First-principles data

WN(0001) on top of hexagonal MoS₂(0001); r²SCAN+rVV10 with HSE06 band edges (remark: this method failed a lab check: a barrier's change between two metals on one substrate); electron injection barrier 0.563 eV; hole injection barrier 0.883 eV
NbC(100) on top of Ca₃WO₆(10-1); r²SCAN+rVV10 with HSE06 band edges (remark: this method failed a lab check: a barrier's change between two metals on one substrate); electron injection barrier 0.767 eV; hole injection barrier 3.85 eV
hexagonal Co(0001) on top of As₂Se₃(010); r²SCAN+rVV10 with HSE06 band edges (remark: this method failed a lab check: a barrier's change between two metals on one substrate); electron injection barrier 1.11 eV; hole injection barrier 0.856 eV
Im-3m Na(110) on I41/amd TiO2(101); r²SCAN+rVV10 with HSE06 band edges (remark: this method failed a lab check: a barrier's change between two metals on one substrate); electron injection barrier -0.00212 eV; hole injection barrier 3.59 eV